Calculations on B on C's site next to O on C's site in 4H-SiC (space group P63mc) (in its lowest form at each charge) with hybrid DFT (HSE06) (remark: not checked against measurements) yield a lowest principal value of the elastic dipole (positive if it expands the crystal) (charge +1, Fermi level at the valence band top) of 4.3 eV, a middle principal value of the elastic dipole (positive if it expands the crystal) (charge +1, Fermi level at the valence band top) of 5.0 eV and a highest principal value of the elastic dipole (positive if it expands the crystal) (charge +1, Fermi level at the valence band top) of 6.9 eV.

With hybrid DFT (HSE06), we obtain for the V_O–N_O center in monoclinic hafnia (in the lowest-energy configuration along its migration path) (remark: a rival form or path lies close; not checked against measurements) a lowest principal value of the elastic dipole (positive if it expands the crystal) (charge -1, Fermi level at the valence band top) of -1.5 eV, a middle principal value of the elastic dipole (positive if it expands the crystal) (charge -1, Fermi level at the valence band top) of -1.1 eV and a highest principal value of the elastic dipole (positive if it expands the crystal) (charge -1, Fermi level at the valence band top) of 4.5 eV.